{"compound": "monoclinic Ti3ZrO8", "space_group": "#8", "system": "ε_biax = -2% in the (100) plane", "method": "GFN1-xTB (tight binding)", "remark": "doubtful", "harmonic average of the effective mass of holes over crystal directions [m_0]": 3.748}
{"compound": "tetragonal MgKCsSe2", "space_group": "#115", "method": "GGA-PBEsol", "remark": "doubtful", "harmonic average of the effective mass of holes over crystal directions [m_0]": 1.362}
{"compound": "orthorhombic CaNaI3", "space_group": "#62", "method": "revPBE", "harmonic average of the effective mass of holes over crystal directions [m_0]": 1.143}
{"compound": "As2O5", "space_group": "Fdd2", "system": "+2.4% biaxial strain in the (100) plane", "method": "DFT-LDA", "remark": "doubtful", "harmonic average of the effective mass of holes over crystal directions [m_0]": 6.444}
{"compound": "triclinic ZrHf2Si3N8", "space_group": "#1", "method": "GGA-PBEsol", "harmonic average of the effective mass of holes over crystal directions [m_0]": 1.567}
{"compound": "ilmenite AgSbO3", "space_group": "R-3", "method": "r²SCAN", "remark": "doubtful", "harmonic average of the effective mass of holes over crystal directions [m_0]": 1.937}
{"compound": "CO2", "space_group": "P6222", "system": "at 6 GPa", "method": "mBJ", "remark": "doubtful", "harmonic average of the effective mass of holes over crystal directions [m_0]": 2.063}
{"compound": "rock-salt MgSe", "space_group": "#225", "method": "AM05", "harmonic average of the effective mass of holes over crystal directions [m_0]": 0.346}
{"compound": "half-Heusler NiTiSi", "method": "DFT-LDA", "harmonic average of the effective mass of holes over crystal directions [m_0]": 1.176}
{"compound": "monoclinic Ge2Si3", "space_group": "#8", "system": "pressurized to 1 GPa", "method": "GFN1-xTB (tight binding)", "harmonic average of the effective mass of holes over crystal directions [m_0]": 0.213}
{"compound": "BaAl2TiO6", "space_group": "P4/mmm", "method": "GGA-PBEsol", "harmonic average of the effective mass of holes over crystal directions [m_0]": 1.764}
{"compound": "tetragonal ZrZnCu2Se4", "space_group": "#121", "method": "GGA-PBE", "remark": "doubtful", "harmonic average of the effective mass of holes over crystal directions [m_0]": 1.952}
{"compound": "monoclinic Al4As3Sb", "space_group": "#8", "system": "ε_biax = +1.5% in the (010) plane", "method": "DFT-LDA", "harmonic average of the effective mass of holes over crystal directions [m_0]": 0.221, "energy relative to the unstrained structure [meV per atom]": 4.758, "avg. in-plane stress (+ = tension) [GPa]": 2.111}
{"compound": "ilmenite-type MgSiO3", "system": "(0001) biaxial strain, ε∥ = -3%, ε⊥ = 0", "method": "GGA-PBEsol", "remark": "doubtful", "harmonic average of the effective mass of holes over crystal directions [m_0]": 2.774}
{"compound": "α-TeVO4", "system": "uniaxial strain ε = +1.5% along [100]", "method": "GGA-PBE", "remark": "doubtful", "harmonic average of the effective mass of holes over crystal directions [m_0]": 3.497}
{"compound": "wurtzite AlP", "space_group": "P63mc", "method": "r2SCAN+D4", "harmonic average of the effective mass of holes over crystal directions [m_0]": 0.466}